Calculations on Ti on Mg's site next to a vacancy of Mg in MgO (space group Fm-3m) (charge +1, spin 1/2, about Cs symmetry) with r²SCAN on HSE06 geometries (remark: HSE06, which gave the structure, may spread the hole too far) yield a N↑ − N↓ summed over all Mg atoms of -0.02 electrons, a N↑ − N↓ summed over all O atoms of 1.02 electrons and a N↑ − N↓ summed over all Ti atoms of 0.00 electrons.